Simulation summary

## transition structure for formation of BBr2Cl and BBrCl2 via gas-phase ligand exchange of BBr3 with BCl3, step 2 of 2 on the singlet surface
ωB97X-D3(BJ) results
distance between the B and Br atoms that become bonded in the reaction: 2.02 Å
Mayer bond order of the new B–Br bond made by the reaction: 0.97

## gas-phase insertion reaction of SiHCl with BBr3 giving BBr2SiHBrCl
ωB97X-D3(BJ) results
B–Br distance in the product (broken bond): 3.33 Å
BO_Mayer(B–Br) of the broken bond in the product: 0.04
r_B–Si (new bond, product geometry): 2.00 Å
MBO(B–Si) for the new bond in the product: 0.90
r_Si–Br (new bond, product geometry): 2.21 Å
MBO(Si–Br) for the new bond in the product: 1.16